Simulation summary

MoP [P-6m2], free-standing 1.11 nm thick (0001) film, 7 atomic layers, both faces Mo-terminated, with 5.5 H atoms/nm² adsorbed in an ordered layer on the top face, 300 K, current along [11-20] / RPBE on rescaled r²SCAN geometries (remark: not checked against measurements) / ballistic conductance per width 8.27 G₀/nm / ballistic conductance per cross-sectional area 0.572 ×10¹⁵ S/m² / ratio to the bulk's ballistic conductance per area 0.946 / ratio to the bulk's conductivity (at the same constant relaxation time) 0.437 / ratio to the clean film's ballistic conductance (along the same crystal direction) 0.895